Computed values

At the DFT (PBEsol) level, Al(Si) in hexagonal HfSiC₂ (P6₃mc, No. 186) (ε_biaxial = +0.8%, strain plane (0001) in the ordered-cell basis, doping level 1/8) shows a theoretical widest gap near the Fermi level of 1.070 eV and a theoretical gap between filled and empty levels of 0.000 eV.